Calculated properties

TaWO4 (space group Pmn21) was studied in HSE, where its mean density of states in a window of roughly ±0.4 eV centred on EF equals 0.207 states/eV per atom.
Within r²SCAN, a neutral C vacancy (VC) (next to 1 Ti and 5 Zr) in Zr2TiC2 (space group C2/m) (30-atom cell) is found to have a mean density of states in a window of roughly ±0.4 eV centred on EF of 0.503 states/eV per atom.